Computed values

| Formula | System | Method | Remark | Mixing energy relative to isostructural Ga$_{2}$SeS and Ga$_{2}$TeS sheets [meV/atom] |
|---|---|---|---|---|
| Ga$_{6}$TeSe$_{2}$S$_{3}$ | freestanding sheet | HSE06 | doubtful: it includes the strain energy of another functional's geometry | -3.454 |